DFT results

[r2SCAN+rVV10] Ir₂Si₃S₃ (space group R3̄): bulk modulus B = 152 GPa
[DFT-r2SCAN] Co₅Si (space group Pmmn): bulk modulus B = 192 GPa
[DFT-r2SCAN] Lu₇Pt₁₆Cu₈Al (space group P4/mmm): bulk modulus B = 175 GPa
[r2SCAN+U] Ni₁₀Co₅O₁₆ (space group C2): bulk modulus B = 193 GPa
[DFT-r2SCAN] Y₂ThGeON₄ (space group I4/mcm): bulk modulus B = 184 GPa
[DFT-r2SCAN] MnTi₃O₆ (space group I4₁/amd): bulk modulus B = 146 GPa
[DFT-r2SCAN] InGaN2 (space group C2): bulk modulus B = 165 GPa
[DFT-r2SCAN] Al₂TiO₅ (space group C2/m): bulk modulus B = 141 GPa
[DFT-r2SCAN] WP3 (space group Pnma): bulk modulus B = 161 GPa
[DFT-r2SCAN] Pt₁₃Ag₂Au₃B₂ (space group P31m): bulk modulus B = 217 GPa
[DFT-r2SCAN] W3Mo (space group Cmcm): bulk modulus B = 309 GPa
[DFT-r2SCAN] CsLiB2C14 (space group Pmma): bulk modulus B = 115 GPa